DFT results

| Formula | Symmetry | Case | observed | Theory | Remark | Result |
|---|---|---|---|---|---|---|
| chalcopyrite magnesium silicon phosphide | I-42d | - | band gap 2.03 eV (chalcopyrite, 298 K, pseudodirect, E perpendicular to c, photoconductivity) | DFT-PBEsol | - | calculated band gap 1.15 eV |
| V2MnFe | P4/mmm | (110) surface, 8.0 Å film | - | optB88-vdW | doubtful: it includes the strain energy of another functional's geometry | surface energy γ 2.80 J/m² |
| tetragonal tungsten digermanide(100) surface | I4/mmm | 5.0 Å film | - | optB86b-vdW | doubtful: it includes the strain energy of another functional's geometry | surface energy γ 1.87 J/m² |
| trigonal ordered Mg$_{0.5}$Cd$_{0.5}$S(11-20) surface | P3m1 | 4.1 Å film | - | HSE06@PBE | - | IP 7.17 eV |